Simulation summary

[LAK on r²SCAN geometries] non-crystalline In–Ga–Zn oxide with [In]:[Ga]:[Zn] = 2:1:1, Zn atom (bonded to 4 O at 1.97 to 2.01 Å), quenched sample no. 5, free of defects (remark: such values missed their lab check; a learned potential made the glass): zinc-67 quadrupolar coupling C_Q = -9.9 MHz
[r²SCAN with semicore states] non-crystalline In–Ga–Zn oxide with [In]:[Ga]:[Zn] = 2:2:1, Zn atom (bonded to 4 O at 1.92 to 2.06 Å), quenched sample no. 7, free of defects (remark: such values missed their lab check; a learned potential made the glass): zinc-67 quadrupolar coupling C_Q = 15.7 MHz
[LAK on r²SCAN geometries] a-InGaZnO4 (low density, 4.75 g/cc), Zn atom (bonded to 5 O at 1.90 to 2.37 Å), quenched sample no. 2, free of defects (remark: such values missed their lab check; a learned potential made the glass): zinc-67 quadrupolar coupling C_Q = 16.2 MHz
[r²SCAN] amorphous Ga-Zn oxide (Ga:Zn = 1:1), Zn atom (bonded to 4 O; 3.10 Å from the defect) at an O vacancy holding one H (charge +1; as H on metal; the missing O was bonded to 2 Ga and 2 Zn; nearest metals Zn at 1.8 Å, Zn at 2.0 Å, Ga at 2.5 Å, Zn at 3.0 Å and Ga at 3.0 Å) (remark: such values missed their lab check; a learned potential made the glass): zinc-67 quadrupolar coupling C_Q = -22.1 MHz, EFG tensor asymmetry = 0.73
[HSE06 on r²SCAN geometries] amorphous ternary oxide containing gallium and zinc in a mole ratio of 1 to 5, Zn atom (bonded to 4 O; 3.66 Å from the defect) at an O vacancy (charge 0; the missing O was bonded to 1 Ga and 3 Zn; nearest metals Zn at 1.3 Å, Zn at 1.6 Å, Zn at 1.8 Å, Ga at 2.3 Å and Zn at 3.3 Å) (remark: such values missed their lab check; a learned potential made the glass): zinc-67 quadrupolar coupling C_Q = 22.0 MHz
[LAK on r²SCAN geometries] amorphous ternary oxide containing gallium and zinc in a mole ratio of 1 to 2, Zn atom (bonded to 3 O; 2.13 Å from the defect) at an O vacancy (charge +2; the missing O was bonded to 1 Ga and 2 Zn; nearest metals Zn at 2.1 Å, Ga at 2.5 Å, Zn at 2.5 Å, Ga at 2.6 Å and Ga at 3.7 Å) (remark: such values missed their lab check; a learned potential made the glass): zinc-67 quadrupolar coupling C_Q = 55.1 MHz
[r²SCAN] non-crystalline In–Ga–Zn oxide with [In]:[Ga]:[Zn] = 1:3:6, Zn atom (bonded to 4 O; 3.41 Å from the defect) at an O vacancy holding one H (charge -1; as H on metal; the missing O was bonded to 1 Ga and 2 Zn; nearest metals Ga at 1.5 Å, Zn at 1.7 Å, Zn at 1.8 Å, Zn at 2.7 Å and Ga at 3.3 Å) (remark: such values missed their lab check; a learned potential made the glass; metals trap two of the electrons, and in HSE06 such forms are almost never as stable as charge +1): zinc-67 quadrupolar coupling C_Q = -22.7 MHz, EFG tensor asymmetry = 0.71
[LAK on r²SCAN geometries] amorphous In-Zn oxide (In:Zn = 1:5), Zn atom (bonded to 4 O; 3.90 Å from the defect) (the lower in coupling of 2 such) at interstitial H (charge -1; as H on metal; nearest metals Zn at 1.6 Å, Zn at 1.7 Å, Zn at 2.4 Å, Zn at 2.6 Å and Zn at 3.1 Å) (remark: such values missed their lab check; a learned potential made the glass; usually not the lowest form at this charge; the sign means little, as η is near 1): zinc-67 quadrupolar coupling C_Q = -17.3 MHz
[r²SCAN] amorphous In-Zn oxide (In:Zn = 1:2), Zn atom (bonded to 4 O; 3.77 Å from the defect) at an O vacancy holding one H (charge -1; as H on metal; the missing O was bonded to 1 In and 2 Zn; nearest metals Zn at 1.8 Å, Zn at 2.0 Å, In at 2.2 Å, In at 3.2 Å and Zn at 3.3 Å) (remark: such values missed their lab check; a learned potential made the glass; it may ionize in a larger cell; metals trap two of the electrons, and in HSE06 such forms are almost never as stable as charge +1): zinc-67 quadrupolar coupling C_Q = 18.2 MHz, EFG tensor asymmetry = 0.61
[r²SCAN] non-crystalline In–Ga–Zn oxide with [In]:[Ga]:[Zn] = 5:1:3, Zn atom (bonded to 5 O; to 4 O without the defect; 2.98 Å from the defect) at an O vacancy holding one H (charge +1; as H on metal; the missing O was bonded to 3 In and 1 Zn; nearest metals Zn at 1.6 Å, In at 2.1 Å, In at 2.6 Å, Zn at 3.0 Å and In at 3.0 Å) (remark: such values missed their lab check; a learned potential made the glass): zinc-67 quadrupolar coupling C_Q = 16.4 MHz, EFG tensor asymmetry = 0.34
[r²SCAN with semicore states] non-crystalline In–Ga–Zn oxide with [In]:[Ga]:[Zn] = 1:3:2, Zn atom (bonded to 4 O at 1.88 to 2.07 Å), quenched sample no. 1, free of defects (remark: such values missed their lab check; a learned potential made the glass): zinc-67 quadrupolar coupling C_Q = -22.3 MHz
[r²SCAN with semicore states] non-crystalline In–Ga–Zn oxide with [In]:[Ga]:[Zn] = 1:1:2, Zn atom (bonded to 4 O at 1.92 to 2.05 Å), quenched sample no. 6, free of defects (remark: such values missed their lab check; a learned potential made the glass): zinc-67 quadrupolar coupling C_Q = -22.5 MHz
[HSE06 on r²SCAN geometries] amorphous In-Ga-Zn oxide (In:Ga:Zn = 1:1:4), Zn atom (bonded to 4 O; 3.66 Å from the defect) at an O vacancy holding one H (charge +1; as H on metal; the missing O was bonded to 1 Ga and 2 Zn; nearest metals Zn at 1.9 Å, Ga at 1.9 Å, Zn at 2.3 Å, Zn at 3.5 Å and In at 3.6 Å) (remark: such values missed their lab check; a learned potential made the glass): zinc-67 quadrupolar coupling C_Q = -13.2 MHz
[LAK on r²SCAN geometries] non-crystalline In–Ga–Zn oxide with [In]:[Ga]:[Zn] = 2:1:3, Zn atom (bonded to 4 O at 1.92 to 2.05 Å), quenched sample no. 1, free of defects (remark: such values missed their lab check; a learned potential made the glass): zinc-67 quadrupolar coupling C_Q = 21.8 MHz
[HSE06 on r²SCAN geometries] amorphous ternary oxide containing indium and zinc in a mole ratio of 1 to 3, Zn atom (neighbours O at 1.82, 1.84 and 1.96 Å; nearest metal Zn at 2.68 Å; 2.73 Å from the defect) at an O vacancy (charge +2; the missing O was bonded to 1 In and 3 Zn; nearest metals In at 2.1 Å, Zn at 2.3 Å, Zn at 2.7 Å, Zn at 3.1 Å and Zn at 3.2 Å) (remark: such values missed their lab check; a learned potential made the glass): zinc-67 quadrupolar coupling C_Q = 57.1 MHz, EFG tensor asymmetry = 0.65
[r²SCAN] amorphous ternary oxide containing indium and zinc in a mole ratio of 2 to 1, Zn atom (bonded to 5 O at 1.96 to 2.35 Å), quenched sample no. 2, free of defects (remark: such values missed their lab check; a learned potential made the glass): zinc-67 quadrupolar coupling C_Q = 11.9 MHz, EFG tensor asymmetry = 0.83
[r²SCAN with semicore states] non-crystalline In–Ga–Zn oxide with [In]:[Ga]:[Zn] = 5:1:6, Zn atom (bonded to 4 O at 1.90 to 2.04 Å) (the lower in coupling of 2 such), quenched sample no. 4, free of defects (remark: such values missed their lab check; a learned potential made the glass): zinc-67 quadrupolar coupling C_Q = -21.4 MHz
[LAK on r²SCAN geometries] amorphous ternary oxide containing indium and zinc in a mole ratio of 1 to 1, Zn atom (bonded to 4 O at 1.94 to 2.10 Å), quenched sample no. 3, free of defects (remark: such values missed their lab check; a learned potential made the glass; the sign means little, as η is near 1): zinc-67 quadrupolar coupling C_Q = 24.4 MHz
[r²SCAN with semicore states] amorphous In-Ga-Zn oxide (In:Ga:Zn = 3:1:2), Zn atom (bonded to 4 O at 1.94 to 2.10 Å), defect-free, quenched sample 4 (remark: such values missed their lab check; a learned potential made the glass): zinc-67 quadrupolar coupling C_Q = 16.3 MHz
[HSE06 on r²SCAN geometries] non-crystalline In–Ga–Zn oxide with [In]:[Ga]:[Zn] = 2:1:2, Zn atom (bonded to 5 O; 3.01 Å from the defect) at an O vacancy (charge 0; the missing O was bonded to 2 Ga and 1 Zn; nearest metals Ga at 1.4 Å, Ga at 1.7 Å, Zn at 2.0 Å, Zn at 3.0 Å and In at 3.2 Å) (remark: such values missed their lab check; a learned potential made the glass): zinc-67 quadrupolar coupling C_Q = -11.6 MHz
[r²SCAN] amorphous In-Ga-Zn oxide (In:Ga:Zn = 4:1:1), Zn atom (bonded to 5 O; to 4 O without the defect; 2.66 Å from the defect) at interstitial H (charge -1; as a hydroxyl; nearest metals Ga at 2.3 Å, In at 2.4 Å, In at 2.6 Å, Zn at 2.7 Å and In at 2.7 Å) (remark: such values missed their lab check; a learned potential made the glass; metals trap two of the electrons, and in HSE06 such forms are almost never as stable as charge +1): zinc-67 quadrupolar coupling C_Q = 30.5 MHz, EFG tensor asymmetry = 0.20
[r²SCAN] amorphous In-Ga-Zn oxide (In:Ga:Zn = 1:2:1), Zn atom (bonded to 4 O; 3.97 Å from the defect) at an O vacancy holding two H (charge 0; as two H on metals; the missing O was bonded to 1 In, 2 Ga and 1 Zn; nearest metals Ga at 1.8 Å, Ga at 2.1 Å, In at 2.1 Å, Zn at 2.6 Å and Zn at 3.6 Å) (remark: such values missed their lab check; a learned potential made the glass): zinc-67 quadrupolar coupling C_Q = 17.7 MHz, EFG tensor asymmetry = 0.40
[r²SCAN] non-crystalline In–Ga–Zn oxide with [In]:[Ga]:[Zn] = 2:3:1, Zn atom (with a share of the trapped electrons; neighbours O at 2.01, 2.03 and 2.05 Å; nearest metal In at 2.70 Å; 3.5 Å from the defect) at interstitial H (charge -1; as a hydroxyl; nearest metals Ga at 2.3 Å, Ga at 2.4 Å, Ga at 2.5 Å, In at 2.5 Å and In at 2.8 Å) (remark: such values missed their lab check; a learned potential made the glass; it may ionize in a larger cell; metals trap two of the electrons, and in HSE06 such forms are almost never as stable as charge +1): zinc-67 quadrupolar coupling C_Q = 13.7 MHz, EFG tensor asymmetry = 0.24
[r²SCAN with semicore states] non-crystalline In–Ga–Zn oxide with [In]:[Ga]:[Zn] = 4:2:3, Zn atom (bonded to 5 O at 1.90 to 2.37 Å), quenched sample no. 6, free of defects (remark: such values missed their lab check; a learned potential made the glass): zinc-67 quadrupolar coupling C_Q = -26.3 MHz